First-principles data

orthorhombic zirconium cobalt germanide Zr3CoGe2(001) surface (Pnma, orthorhombic), 5.2 Å thick | r2SCAN meta-GGA | surface formation energy 1.76 J/m^2
tetragonal strontium lead telluride Sr3PbTe4 (P4/mmm, tetragonal) | vdW-DF2 | m_e* 0.17 m_0
monoclinic Ca1 Fe1 La1 O6 Sn1 (Pc, monoclinic), nitrogen dopant on an oxygen site (site 6 of 6), substitution level 1/24 | r2SCAN+rVV10 (remark: not the ground state; doubtful: it includes the strain energy of another functional's geometry) | substitutional energy 4.47 eV
tetragonal Hf-Zr-Ag compound HfZrAg(100) surface (P4/nmm, tetragonal), 7.7 Å thick | HSE06 hybrid DFT (remark: doubtful: it includes the strain energy of another functional's geometry) | surface formation energy 1.69 J/m^2